Calculated properties

## Sn₈PtPd (1 0 0) surface in C222, slab thickness = 6.4 Å
PBEsol results
surface energy: 0.58 J/m2

## MgCdTe2 in R3m, Ga substituting for Mg, under +0.75% of biaxial strain in the (0001) plane ({111} on the underlying cubic axes), 1 in 7
PBEsol results
remark: doubtful
net spin moment of the cell: 0.249 μB
largest spin moment on one atom: 0.055 μB

## ordered Mg₀.₅Cd₀.₅Se in R3m
HSE06 results
calculated smallest direct gap: 2.342 eV

## zinc-blende tantalum carbide (1 1 0) surface, slab thickness = 11.9 Å
PBE results
work function: 3.85 eV
expt.: TaC (Fm-3m): work function 3.93 eV (298 K)

## Sn₂Nb in Fddd
PBEsol results
calculated band gap: 0.00 eV
expt.: band gap 0 eV (a metal, no gap)

## Sr3AsBr3 in Pm-3m
PBEsol results
formation energy: -1.94 eV/atom

## Ag5Cl3IBr in Imm2
PBE+D3(BJ) results
remark: doubtful: it includes the strain energy of another functional's geometry
formation energy: -0.44 eV/atom

## Ga₂InAs₃ in Imm2, Ge atom occupying an As lattice site (next to 3 Ga and 1 In), on 1 of 15 sublattice sites
vdW-DF-cx results
remark: doubtful: it includes the strain energy of another functional's geometry
substitution energy: 1.01 eV